{"formula": "pristine Ru(0001)", "case": "reaction HfCp(NMe2)3 → C11H22HfN3* + H* (by C-H scission; HfCp(NMe2)3 = (cyclopentadienyl)tris(dimethylamido)hafnium) at a full inhibitor layer of HCOOH (bound by HCOOH → CHO2* + ½ H2; 7.6 per nm²), 1.57 nm² cell", "xc": "r²SCAN+rVV10", "remark": "an unconfirmed saddle; the inhibitors move aside, over an unknown barrier", "reacting C-H distance at the transition state [Å]": 1.69, "reacting H-Ru distance at the transition state [Å]": 1.84, "reacting C-Ru distance at the transition state [Å]": 3.51}
{"formula": "pristine Mo(110)", "case": "reaction Ru(tmm)(CO)3 → C7H5O3Ru* + H* (by C-H scission; Ru(tmm)(CO)3 = tricarbonyl(trimethylenemethane)ruthenium) at a full inhibitor layer of ethanol (bound by EtOH → C2H5O* + ½ H2; 5.9 per nm²), 1.54 nm² cell", "xc": "r²SCAN+rVV10", "remark": "an unconfirmed saddle; the inhibitors move aside, over an unknown barrier", "reacting C-H distance at the transition state [Å]": 1.58, "reacting H-Mo distance at the transition state [Å]": 1.78, "reacting C-Mo distance at the transition state [Å]": 2.31}
{"formula": "pristine W(110)", "case": "reaction HfCp(NMe2)3 → C11H22HfN3* + H* (by C-H scission; HfCp(NMe2)3 = (cyclopentadienyl)tris(dimethylamido)hafnium) at a full inhibitor layer of bis(dimethylamino)dimethylsilane (bound by SiMe2(NMe2)2 → SiC4H12N* + C2H6N*; 1.3 per nm²), 1.48 nm² cell", "xc": "r²SCAN+rVV10", "remark": "the inhibitors move aside, over an unknown barrier", "reacting C-H distance at the transition state [Å]": 1.47, "reacting H-W distance at the transition state [Å]": 2.30, "reacting C-W distance at the transition state [Å]": 2.36}
{"formula": "pristine Cu(111)", "case": "reaction Ru(EtCp)2 → C14H17Ru* + H* (by C-H scission; Ru(EtCp)2 = bis(ethylcyclopentadienyl)ruthenium) at a full inhibitor layer of diethyl sulfide (bound by Et2S → C4H9S* + ½ H2; 2.7 per nm²), 1.48 nm² cell", "xc": "r²SCAN+rVV10", "remark": "an unconfirmed saddle; the inhibitors move aside, over an unknown barrier", "reacting C-H distance at the transition state [Å]": 1.72, "reacting H-Cu distance at the transition state [Å]": 1.77, "reacting C-Cu distance at the transition state [Å]": 2.15}